Simulation summary

According to transition-state theory on ωB97M-V//r2SCAN+rVV10, the reaction O-InMe2* + NH3 → O-InMe(NH2)* + CH4 (co-reactant's ligand exchange; following O-H* + InMe3 → O-InMe2* + CH4; the grafted In is bonded to one O and one OH of the surface) on SiO₂(101) surface (α-cristobalite) bearing 4.9 OH/nm² as single silanols (A = 1.63 nm² per surface cell) (remark: r2SCAN+rVV10 missed its lab check on barriers) has a log₁₀ of the rate of crossing the barrier from the gas, per free site, in s⁻¹, at p = 1 Torr and T = 200 °C of -2.2, a log₁₀ of the rate of crossing the barrier from the gas, per free site, in s⁻¹, at p = 1 Torr and T = 300 °C of -1.4, a log₁₀ of the rate of crossing the barrier from the gas, per free site, in s⁻¹, at p = 1 Torr and T = 400 °C of -0.8, a log10 k (s⁻¹) for barrier crossing from the adsorbed state, 100 °C of -3.7, a log10 k (s⁻¹) for barrier crossing from the adsorbed state, 200 °C of -0.4 and a log10 k (s⁻¹) for barrier crossing from the adsorbed state, 300 °C of 1.7.

At the TASK level, interstitial H near the interface of pseudomorphic Si0.75Ge0.25 on Si(001) (1.3 Å into the Si0.75Ge0.25 from interface 1, bonded to 2 Si at charge +1, bonded to 1 Si at charge -1) (remark: one site in one model; a metastable level in HSE06; its depth differs with its charge; the same calculation in HSE06 missed its lab check) shows a thermodynamic charge-state transition energy (+1/0) from the valence band top of Si₀.₇₅Ge₀.₂₅ of 0.51 eV.

According to transition-state theory on rev-vdW-DF2//r2SCAN+rVV10, the reaction O-H* + Mo(NtBu)2(NMe2)2 → O-Mo(NtBu)2(NMe2)* + HNMe2 (Mo(NtBu)2(NMe2)2 = bis(tert-butylimido)bis(dimethylamido)molybdenum) at a full inhibitor layer of (dimethylamino)trimethylsilane (bound by SiMe3(NMe2) + H* → SiC3H9* + C2H7N; 2.7 per nm²), less one molecule per cell, on OH-terminated amorphous Al₂O₃ (7.2 OH nm⁻²) (supercell area 1.11 nm², p_gas = 10 Pa) (remark: not checked against measurements; crowded by its periodic images; from a constrained structure, not a true saddle; one patch of a glass that a learned potential made; the slab has a lower form; the true top may be higher; with estimated vibrations) has an Arrhenius parameter Ea for the rate constant from the adsorbed state at 250 °C of 0.98 eV and a common logarithm of the forward reaction rate coefficient (per second, from the adsorbed state) at 250 °C of 0.7.

According to r2SCAN+rVV10, C₂H₄/(2×2)-O/Ru(0001) with a quarter monolayer of hcp-site O (undissociated, 0.99 molecules/nm²) has a minimum C-Ru distance between adsorbate C and surface Ru of 2.27 Å, a largest-magnitude change in C-C bond length on adsorption (signed) of 0.071 Å and a largest Δd(C-H) on adsorption of 0.003 Å.

At the DD-r2SCAN level, the (C_N + B_Si) complex in beta-N₄Si₃ (P6₃/m) (minimum-energy configuration at every charge state) (remark: not checked against measurements) shows a minimum principal component of the elastic dipole tensor for q = 0 (positive = expansive) of -25.3 eV, a middle principal value of the elastic dipole tensor Pij at q = 0 (positive = expands the crystal) of -2.6 eV and a highest principal component of the elastic dipole tensor, P_max (charge state 0, positive for expansion of the host) of -1.3 eV.

According to transition-state theory on r2SCAN+rVV10, the reaction MoCl5 → MoCl4* + Cl* at a full inhibitor layer of thiophene (bound by thiophene → C4H4S*; 2.6 per nm²), less one molecule per cell, on pristine Mo(110) (supercell area 1.54 nm², p_gas = 10 Pa) (remark: not checked against measurements; an upper limit; with estimated vibrations) has a decadic logarithm of the reaction probability per incident molecule at 400 °C of 0.0.

According to r2SCAN+rVV10, wurtzite-type GaN with calcium substituted on 16.7% and hafnium on 16.7% of the cation sites (zero stress, single Ga₃₂Ca₈Hf₈N₄₈ SQS, homogeneous polarization switching via the nonpolar h-BN-like phase) (remark: not checked against measurements) has a ferroelectric switching barrier of 238.1 meV per formula unit, an energy difference between the reversed and initial states at fixed dopant positions of -2.9 meV per formula unit and a Ps = ΔP/2 along the c axis of 114.4 μC/cm².

At the r2SCAN meta-GGA level, interstitially incorporated In in amorphous TiN (seeded in the largest open-volume sites and relaxed, site-averaged) (remark: a learned potential made the glass) shows a QTAIM charge of In at the equilibrium position of 0.00 e, a Bader volume of In at its equilibrium site of 21.3 Å3, a magnetic moment of In at its equilibrium site of 0.0 Bohr magnetons and a shortest interatomic distance from In after relaxation of 2.17 Å.

At the DFT-LDA level, gadolinium-doped AlN, hexagonal BN-like polymorph with planarity enforced, 25% cation-site doping (fully relaxed, single Al₃₆Gd₁₂N₄₈ SQS) (remark: not checked against measurements) shows a cell length a of 3.444 Å and a c-axis lattice constant of 4.468 Å.

According to one-shot HSE06 on r2SCAN+rVV10 orbitals and geometries, an unsupported 3-cation-layer ZrO₂ (-111) slab cleaved from the monoclinic P21/c phase (lateral cell dimensions optimized, as-cut areas used, no adsorbates) (remark: not checked against measurements; the k-mesh can miss a band edge) has an average bulk-based EA of the two surfaces of 2.57 eV.

At the HSE06 hybrid DFT level, a Ba_Si center in c-Si shows a shortest Ba–Si bond length, q = +1 of 2.85 Å, an off-center distance of the Ba dopant, charge state +1 of 1.18 Å, a shortest Ba–Si bond length, q = 0 of 2.87 Å, an off-center distance of the Ba dopant, charge state 0 of 1.19 Å, a shortest Ba–Si bond length, q = -1 of 3.00 Å and an off-center distance of the Ba dopant, charge state -1 of 1.19 Å.

At the r2SCAN+rVV10//rev-vdW-DF2 level, tetragonal MoSi₂(112) slab with Si termination and a NH₂ adsorbate layer (in-plane cell area 1.24 nm²) (remark: not checked against measurements) shows a mean reaction energy per adsorbate for forming the adlayer from NH₃(g) and H₂(g), at 0.8 nm⁻² of -1.10 eV.

According to HSE06 hybrid DFT, an N dangling bond (backed by two Si) with added H near the interface of nitrided SiO2 on Si(110) (in the silicon, 0.2 Å away from interface 2) (remark: one site in one model; the defect moves or rebonds away from this site; a lower structure may be missing; this method missed its lab check) has a binding energy (positive if bound) relative to interstitial H 5.3 Å into the amorphous SiO2 (Fermi level at the VBM of Si) of 1.14 eV, a binding energy (positive if bound) relative to interstitial H 5.3 Å into the amorphous SiO2 (Fermi level at mid-gap of Si) of 2.27 eV and a binding energy (positive if bound) relative to interstitial H 5.3 Å into the amorphous SiO2 (Fermi level at the CBM of Si) of 2.36 eV.

According to HSE06 ΔSCF on r2SCAN+rVV10 geometries, a C atom (in C6H18HfN3; bonded to 3 H and N; C-N 1.47 Å) of the adsorbed product of the step O-H* + Hf(NMe2)4 → O-Hf(NMe2)3* + HNMe2 on amorphous InGaZnO₄ with a surface OH density of 6.9 nm⁻² (0.86 nm⁻² coverage) (remark: its lab check passed, but had no case like this; one small patch, and a learned potential made the glass; the surface is metastable, as it has a lower form; the product may have lower forms) has a C 1s BE (vs. E_vac of the adsorbate-free surface, one-point calibration to experiment) of 290.87 eV.

At the ωB97X-D3(BJ) level, gaseous W(CO)4(SMe2)⁻ (doublet, anion of: tetracarbonyl(dimethyl sulfide)tungsten) shows a zero-point energy of 3.002 eV.

According to rev-vdW-DF2//r2SCAN+rVV10, the removal of one surface atom as CH4(g) on initially bare diamond(100), with symmetric dimers (2×1), after adsorbing 15.8 H per nm² (1.01 nm² cell) (remark: not checked against measurements; an upper bound; r2SCAN+rVV10's magnetism here may be an artefact) has a ΔE_rem (minimum over sites found, any ligands supplied by the surface) of 8.61 eV.